(1 0 1)-oriented tetragonal Ca5Au4Ge surface (space group P4/mmm), 10.4 Å slab | r2SCAN+SOC | DOS near EF (about ±0.2 eV): 0.506 states/eV per atom
(10-10)-oriented rhombohedral Ba2Pd6GaAs surface (space group R-3m), 7.6 Å slab | r2SCAN | DOS near EF (about ±0.2 eV): 0.216 states/eV per atom
(10-11)-oriented hexagonal YFe6Si6 surface (space group P6/mmm), 7.4 Å slab | PBEsol | DOS near EF (about ±0.2 eV): 0.748 states/eV per atom | spin polarization around the Fermi energy: -42.19 % | largest local spin magnetic moment μ_spin: 1.679 Bohr magnetons
ZrRhAs (space group P-62m) | HSEsol | DOS near EF (about ±0.2 eV): 0.287 states/eV per atom
rhombohedral Ir2Cu3 (space group R-3m) | r2SCAN | DOS near EF (about ±0.2 eV): 0.619 states/eV per atom
trigonal CdBiSb (space group P3m1) | MS-PBEl | DOS near EF (about ±0.2 eV): 0.446 states/eV per atom
(1 0 0)-oriented tetragonal GdPt2Si2 surface (space group P4/nmm), 8.3 Å slab | HSE06 | DOS near EF (about ±0.2 eV): 0.208 states/eV per atom | spin polarization around the Fermi energy: 15.99 % | largest local spin magnetic moment μ_spin: 7.112 Bohr magnetons
(11-20)-oriented hexagonal Zr2NiP2 surface (space group P6_3/mmc), 3.7 Å slab | N12 | DOS near EF (about ±0.2 eV): 0.817 states/eV per atom
(1 1 0)-oriented tetragonal Fe4NiAl5 surface (space group P4/mmm), 4.0 Å slab | PBEsol (remark: doubtful) | DOS near EF (about ±0.2 eV): 0.756 states/eV per atom | spin polarization around the Fermi energy: -41.26 %
(1 0 1)-oriented tetragonal Ta5Rh4Pd surface (space group P4/mmm), 11.2 Å slab | r2SCAN | DOS near EF (about ±0.2 eV): 0.785 states/eV per atom
(1 0 0)-oriented tetragonal TiAg4 surface (space group I4/m), 9.6 Å slab | vdW-DF-cx | DOS near EF (about ±0.2 eV): 0.792 states/eV per atom
(10-10)-oriented hexagonal Hf3Co2Au3 surface (space group P-62m), 12.0 Å slab | PBEsol | DOS near EF (about ±0.2 eV): 0.617 states/eV per atom
(1 0 0)-oriented tetragonal Ba2As surface (space group I4/mmm), 7.4 Å slab | r2SCAN | DOS near EF (about ±0.2 eV): 0.628 states/eV per atom
(1 0 0)-oriented tetragonal Ti2Al3 surface (space group I4/mmm), 8.3 Å slab | r2SCAN | DOS near EF (about ±0.2 eV): 0.718 states/eV per atom
(1 0 0)-oriented monoclinic Ca2AlF8 surface (space group C2/m), 4.4 Å slab | r2SCAN (remark: doubtful: the average over energy may be far from the value at the Fermi level itself, and can even change the other way) | DOS near EF (about ±0.2 eV): 0.538 states/eV per atom
(1 0 0)-oriented tetragonal Fe3Al4 surface (space group I4/mmm), 4.5 Å slab | HSE06 (remark: doubtful: the cells may be in different spin or electronic states, so their differences needn't come from the stated change) | DOS near EF (about ±0.2 eV): 0.307 states/eV per atom | spin polarization around the Fermi energy: -15.05 % | largest local spin magnetic moment μ_spin: 3.094 Bohr magnetons